Simulation summary

According to ωB97M-V//ωB97X-D3(BJ), the gas-phase dissociative electron attachment e⁻ + SnCl4(NCMe) → SnCl4⁻ + MeCN (NCMe: acetonitrile) (remark: not checked against measurements) has a thermochemical onset at 0 K of -2.13 eV.